Simulation summary

RPBE predicts that diffusion of S in bulk bcc Mo (remark: the same calculation in r2SCAN missed its lab check) has a migration barrier of the S interstitial or interstitialcy of 0.25 eV.